Computed values

[r²SCAN+rVV10] LaInBi2 [P4/mmm]: atomic volume = 30.9 Å³ per atom
[r2SCAN] orthorhombic Ir6NiCo5 [Immm]: atomic volume = 12.6 Å³ per atom
[r2SCAN] monoclinic Zn9Pd3Sr [C2/m]: atomic volume = 16.1 Å³ per atom
[r2SCAN] RbOsNbO6 [Cm]: atomic volume = 15.3 Å³ per atom
[r²SCAN+rVV10] monoclinic Ga2SrBa2As4 [C2/m]: atomic volume = 27.8 Å³ per atom
[r2SCAN] tetragonal Pd4MgLa2Si3 [P-4m2]: atomic volume = 18.9 Å³ per atom
[r2SCAN] tetragonal AuPt2Mg [I4/mmm]: atomic volume = 16.0 Å³ per atom
[r²SCAN+U] triclinic Ti11LaO20 [P-1]: atomic volume = 11.1 Å³ per atom
[r2SCAN] orthorhombic Zn6Pd5Ca3 [Pmmn]: atomic volume = 18.0 Å³ per atom
[r²SCAN+U] CuZnF4 [C2/c]: atomic volume = 11.3 Å³ per atom
[r2SCAN] rhombohedral AlZn [R-3m]: atomic volume = 15.2 Å³ per atom
[r2SCAN] tetragonal NiCoY2C [P4/mmm]: atomic volume = 17.2 Å³ per atom
[r²SCAN+rVV10] tetragonal Bi4Au4Ba [P4_2/nmc]: atomic volume = 27.9 Å³ per atom
[r2SCAN] monoclinic In2Pd2Y [P2_1/m]: atomic volume = 21.3 Å³ per atom
[r²SCAN+rVV10] monoclinic FeSb2Se4 [C2/m]: atomic volume = 25.4 Å³ per atom
[r²SCAN+rVV10] trigonal InAgKBr6 [P312]: atomic volume = 32.5 Å³ per atom
[r2SCAN] orthorhombic Lu2CsF7 [Cmmm]: atomic volume = 16.9 Å³ per atom
[r2SCAN] orthorhombic Ti2FeCaN4 [Cmcm]: atomic volume = 10.9 Å³ per atom
[r2SCAN] tetragonal Co2Fe [I4/mmm]: atomic volume = 11.1 Å³ per atom
[r²SCAN+U+rVV10] monoclinic VCoBr6 [C2/m]: atomic volume = 27.6 Å³ per atom
[r2SCAN] orthorhombic Ag2Mg5La [Immm]: atomic volume = 23.6 Å³ per atom
[r2SCAN] Sr6MgAl [I4/mmm]: atomic volume = 44.6 Å³ per atom
[r²SCAN+U] monoclinic NpCs3F6 [C2/m]: atomic volume = 25.4 Å³ per atom
[r2SCAN] tetragonal Sn3Pt4MnBa2 [P-4m2]: atomic volume = 23.7 Å³ per atom